Calculations on dissociative electron capture by gaseous SnBrI3 to give SnI3⁻ and atomic bromine with B2GP-PLYP-D3(BJ)//ωB97X-D3(BJ) (remark: not checked against measurements) yield a thermochemical threshold energy at 0 K of -1.03 eV. Calculations on the gas-phase dissociative ionization e⁻ + SiMe2(OSiMe3)2 → (CH3)3SiOSi(CH3)2OSi(CH2)(CH3)2⁺ (rearranged) + H + 2 e⁻ (parent molecule: octamethyltrisiloxane) with PBE0-D3(BJ)//ωB97X-D3(BJ) (remark: not checked against measurements) yield a thermochemical threshold energy at 0 K of 9.93 eV. Calculations on the gas-phase ion-pair formation e⁻ + AlCl(NMe2) → AlCl⁻ + NMe2⁺ + e⁻ with B2GP-PLYP-D3(BJ)//ωB97X-D3(BJ) (remark: not checked against measurements; a ground state's spin is unsure; the ion is taken intact, though it has a lower isomer) yield a thermochemical threshold energy at 0 K of 10.67 eV. Calculations on F⁻ production by DEA to gas-phase CF3 with CF2 as the neutral fragment with B2GP-PLYP-D3(BJ)//ωB97X-D3(BJ) (remark: not checked against measurements) yield a thermochemical threshold energy at 0 K of 0.31 eV. With B2GP-PLYP-D3(BJ)//ωB97X-D3(BJ), we obtain for the gas-phase dissociative electron attachment e⁻ + Zr(NEtMe)2 → Zr(NEtMe) + NEtMe⁻ (remark: not checked against measurements; a ground state's spin is unsure) a thermochemical threshold energy at 0 K of 3.32 eV. With PBE0-D3(BJ)//ωB97X-D3(BJ), we obtain for the gas-phase electron-impact dissociative ionization OsCl4 + e⁻ → Cl⁺ + OsCl3 + 2e⁻ (remark: not checked against measurements; a ground state's spin is unsure) a thermochemical threshold energy at 0 K of 15.87 eV. With r²SCAN-D4//ωB97X-D3(BJ), we obtain for electron ionization of gaseous CF3CF2CH3 with neutral loss of C2F5 to leave CH3⁺ and 2 free electrons (parent molecule: 1,1,1,2,2-pentafluoropropane) a thermochemical threshold energy at 0 K of 14.02 eV. Calculations on the gas-phase dissociative ionization e⁻ + Al(MeCp)Me2 → Al(MeCp)Me⁺ + CH3 + 2 e⁻ with r²SCAN-D4//ωB97X-D3(BJ) (remark: not checked against measurements) yield a thermochemical threshold energy at 0 K of 8.04 eV. Calculations on the gas-phase dissociative ionization e⁻ + GeCl2(OH) → GeCl2⁺ + OH + 2 e⁻ with ωB97M-V//ωB97X-D3(BJ) (remark: not checked against measurements) yield a thermochemical threshold energy at 0 K of 12.26 eV. With CCSD(T)//ωB97X-D3(BJ), we obtain for the gas-phase dissociative ionization e⁻ + ZnEt → Zn⁺ + C2H5 + 2 e⁻ (remark: not checked against measurements) a thermochemical threshold energy at 0 K of 9.89 eV. With ωB97M-V//ωB97X-D3(BJ), we obtain for O⁻ production by DEA to gas-phase FeOBr with FeBr as the neutral fragment (remark: not checked against measurements; unsure, as CCSD(T) disagrees; a ground state's spin is unsure) a thermochemical threshold energy at 0 K of 2.99 eV. Calculations on the gas-phase dissociative ionization e⁻ + RhCl2(NH2) → RhCl(NH2)⁺ + Cl + 2 e⁻ with CCSD(T)//ωB97X-D3(BJ) (remark: not checked against measurements; some of this molecule's thresholds have a large triples correction; a ground state's spin is unsure) yield a thermochemical threshold energy at 0 K of 11.65 eV. With r²SCAN-D4//ωB97X-D3(BJ), we obtain for the Cl⁻ + WOCl2⁺ ion-pair channel of gas-phase WOCl3 under electron impact (remark: not checked against measurements) a thermochemical threshold energy at 0 K of 8.89 eV. With CCSD(T)//ωB97X-D3(BJ), we obtain for dissociative electron attachment to gas-phase Al(NCO) giving Al⁻ + NCO (remark: not checked against measurements) a thermochemical threshold energy at 0 K of 4.86 eV. With PBE0-D3(BJ)//ωB97X-D3(BJ), we obtain for the gas-phase DEA pathway of Ni(O2CH)2 with Ni(O2CH)⁻ as the ionic fragment and O2CH as the neutral fragment (remark: not checked against measurements; a ground state's spin is unsure) a thermochemical threshold energy at 0 K of 3.14 eV. With ωB97M-V//ωB97X-D3(BJ), we obtain for the gas-phase dissociative electron attachment e⁻ + InH2(NHMe) → InH2⁻ + NHMe (remark: not checked against measurements) a thermochemical threshold energy at 0 K of 1.60 eV.